DFT results

substitutionally W-doped Σ5 (210)[001] symmetric tilt GB in fcc Cu, one W atom per 0.14 nm² of boundary, pulled along its normal at 0 K with the lateral lattice held, 30-site bicrystal 3.6 Å across at its narrowest with boundaries 12 Å apart / PBEsol (remark: not checked against measurements; too small to tell from the scatter between runs) / gain in theoretical tensile strength over the clean boundary (negative if weakened): 7.4 %